First-principles data

| formula | space group | system | functional | average nearest-neighbor distance ⟨dNN⟩ [Å] | slab thickness d between the centres of the outermost atoms [Å] | minimum distance between any two atoms [Å] |
|---|---|---|---|---|---|---|
| RuCo3Cu | R3m | (11-20) surface, 6.3 Å film | GGA-PBEsol | 2.377 | 5.024 | 2.300 |